When a C atom (bonded to H, C and N; one of 2 alike) of intact adsorbed 1,3-dimethylimidazol-2-ylidene on amorphous SiO2 bearing 4.1 fluorine atoms per square nanometer (coverage 0.69 × 10¹⁴ cm⁻²) is calculated with r2SCAN on r2SCAN+rVV10 geometries (remark: one small patch, and a learned potential made the glass; the surface is metastable, as it has a lower form), the Bader atomic charge q(C) in the electronic ground state is 0.45 e, the Bader charge of C with the core hole (hole charge included) is -0.79 e and the ΔN_Bader of the adsorbate (core-hole state minus ground state, overestimates charge transfer) is 0.13.